Formula & Symmetry & System & Method & Absolute Raman efficiency of the dominant line in the 120–400 cm⁻¹ window [10⁻⁹ per cm and steradian] & Combined scattering efficiency of all Raman peaks from 120 to 400 cm⁻¹ (longitudinal optical phonons omitted) [10⁻⁹ per cm and steradian] & Area of the dominant Raman band in the 120–400 cm⁻¹ window normalised to the whole-spectrum area [%] & Highest Γ-point phonon frequency without LO–TO splitting [cm^-1] \\
\hline
Cs2Ti5O11 & C2/m & window: 120 400 & r²SCAN & 109.8 & 680.9 & 7 & 950 \\